1. ZnNa3F6 [#146], in the Na3HgF6 lattice: r²SCAN (remark: doubtful: the average over energy may be far from the value at the Fermi level itself, and can even change the other way) density of states N(E) averaged over approximately EF ± 0.2 eV 1.038 states/eV per atom
2. rhombohedral BiBaO3: GGA-PBEsol lowest zone-center optical phonon frequency (negative if imaginary) -36.64 cm-1